Calculated properties

C4H5NO4S (P-1), (100) plane strained biaxially by +1% / r²SCAN+D3(BJ) / longest H bond length in the first coordination shell: 1.092 Å / strain along the (100) plane normal: -1.163 %
C6H6N2OS2 (P21), under 0.5 GPa / r²SCAN+D3(BJ) / longest H bond length in the first coordination shell: 1.084 Å / volume strain εV: -3.430 %
Ge2H4O2SSe (Pc), under 4 GPa / HSE06+D3 / longest H bond length in the first coordination shell: 1.513 Å / volume strain εV: -15.56 %
C6H2F4O2 (P21/c), under 1.5 GPa / HSE06+D3 / longest H bond length in the first coordination shell: 0.986 Å / volume strain εV: -8.034 %
C14H14N4O4 (P-1), under 2 GPa / HSE06+D3 / longest H bond length in the first coordination shell: 1.092 Å / volume strain εV: -10.31 %
C15H15N3O2 (P-1), at 2 GPa / rVV10 / longest H bond length in the first coordination shell: 1.101 Å / volume strain εV: -9.844 %
Sn4H8N2S2 (C2/c), (001) plane strained biaxially by -2% / r²SCAN+rVV10 / longest H bond length in the first coordination shell: 1.721 Å / strain along the (001) plane normal: 0.840 %
C18H8N4O2 (P21/c), under 4 GPa / r²SCAN+D3(BJ) / longest H bond length in the first coordination shell: 1.080 Å / volume strain εV: -13.89 %
C4H6Cl10Si4 (P-1) / r²SCAN+D3(BJ) / longest H bond length in the first coordination shell: 1.101 Å
C4H9NO4Se (Pc), (001) plane strained biaxially by +0.8% / r²SCAN+D3(BJ) / longest H bond length in the first coordination shell: 1.092 Å / strain along the (001) plane normal: -0.836 %
C8H4As2 (P21/c), under 4 GPa / HSE06+D3 / longest H bond length in the first coordination shell: 1.081 Å / volume strain εV: -24.71 %
C24H18N6 (P-1), +1.2% biaxial strain in the (010) plane / HSE06+D3 / longest H bond length in the first coordination shell: 1.093 Å